| Crystal | Space group | Theory | Energy of mixing from SnGeO4 and SnSiO4 in the Cmmm structure [meV/atom] |
|---|---|---|---|
| Sn2SiGeO8 | Cmmm | DFT-PBEsol | 0.230 |